1. AlN (wurtzite), Sr content 8.33% and Si content 8.33% of cation sites, zero external stress, random alloy modelled by one Al40Sr4Si4N48 SQS: DFT-LDA longitudinal sound speed along c at open circuit 9.90 km/s
2. (0001)-oriented β-Si3N4 whose surface, originally holding 6.0 F and 6.0 NH per nm², has lost 4.0 N/nm² and gained 3 F for every N lost, 1.50 nm² surface cell: r²SCAN+rVV10 (remark: a rebuilt layer, which a real surface needn't reach) shift of the vacuum level from the unmodified surface (against the potential deep in the slab) 1.24 eV